rhombohedral VAsO₃ in #148 by HSE06 => calculated direct band gap 2.91 eV
B20 PtGa by r2SCAN => average volume per atom 14.9 Å3/atom
tetragonal Ag₂HgZn₂ in #139 by r2SCAN+rVV10, from the Fermi surface => mean free-carrier plasma frequency ω_pl 8.51 eV
orthorhombic ZnAl₂GeSb₄ in #17 by Boltzmann equation in r2SCAN+rVV10 => ratio of maximum to minimum directional lattice thermal conductivity at 300 K from the Boltzmann transport equation with the r2SCAN functional 1.17, lattice thermal conductivity along the least conductive direction at 300 K (BTE, r2SCAN) 20.76 W m-1 K-1, average phonon linewidth-to-frequency ratio at 300 K from the Boltzmann transport equation with r2SCAN 0.48 %, average lattice thermal conductivity at 300 K (r2SCAN+rVV10) 22.5 W m-1 K-1